formula; case; functional; magnetization integrated over the atomic spheres of the Mg at 5.62 fs [μB]; magnetization integrated over the atomic spheres of the Mg at 10.74 fs [μB]; magnetization integrated over the atomic spheres of the Mg at 16.34 fs [μB]; magnetization integrated over the atomic spheres of the Mg at 22.65 fs [μB]; magnetization integrated over the atomic spheres of the Mg at 29.8 fs [μB]; magnetization integrated over the atomic spheres of the Mg at 39.22 fs [μB]
pristine MgO(100); recoil ejection of Mg from the surface, kick 25° from the outward normal at a random open azimuth to the Mg atom, which has 5 Mg-O bonds to the surface and lies 0.04 Å below the highest atom, 1.41 nm² cell at 0 K, one trajectory after a recoil of 16.2 eV; r2SCAN molecular dynamics; 0.00; 0.00; 0.00; 0.08; 0.15; 0.18